{"compound": "α-cristobalite SiO₂(101) slab bearing 4.9 single silanols (≡Si-OH) per square nanometer of surface", "system": "band of the O-H stretch of OH bonded to Si (one mode per cell) at the reacting site after the step Hf-O-H* + ZrCl4 → Hf-O-ZrCl3* + HCl (earlier: HfCl4 binds at O-H and loses Cl as HCl, then H2O replaces the grafted group's Cl with OH, releasing HCl (three times)), cell area 1.6 nm²", "method": "PBEsol", "remark": "such values missed their lab check in r2SCAN+rVV10; the product may have lower forms", "harmonic vibrational frequency [1/cm]": 3652}
{"compound": "C-type Sc₂O₃", "system": "complex formed by interstitial H and interstitial H, charge 0, C1 symmetry, local vibrational mode: the 3rd highest of 4, mainly a rattling of the whole H2 molecule", "method": "RPBE at r²SCAN's lattice", "remark": "the structure may be metastable in r2SCAN", "harmonic frequency [1/cm]": 882}
{"compound": "c-Si", "system": "complex formed by interstitial C and S at a substitutional site, charge +1, Cs symmetry, local vibrational mode: the highest of 2", "method": "HSE06 at r²SCAN's lattice", "harmonic mode frequency ω (64-site supercell, Brillouin zone sampled at one point) [1/cm]": 867}
{"compound": "(0001)-oriented β-Si₃N₄ with 6.0 NH₂ and 6.0 NH surface species per nm²", "system": "band of the antisymmetric Mo-F stretch of F bonded to Mo (mixed with the torsion of NH2 bonded to Si; one mode per cell) at the reacting site after the step N-MoF5* + NH3 → N-MoF4(NH2)* + HF (earlier: MoF6 binds at N-H and loses F as HF; one surface proton had also moved), cell area 1.5 nm²", "method": "rev-vdW-DF2", "remark": "such values missed their lab check in r2SCAN+rVV10; the product may have lower forms; less sure, as it couples to atoms that were held", "harmonic vibrational frequency [1/cm]": 460}